DFT results

With r2SCAN, we obtain for La2NiAuC in No. 123 a DOS(EF) (with SOC) of 0.79 per eV per atom.
Calculations on Ti3TeI4Br3 in No. 156 with r2SCAN+U+rVV10 yield an I 5p PDOS per atom integrated over occupied states of 5.3, a mean energy of the filled iodine 5p states measured from the valence band edge of -2.36 eV, a Br 4p PDOS per atom integrated over occupied states of 5.4 and a mean energy of the filled bromine 4p states measured from the valence band edge of -3.06 eV.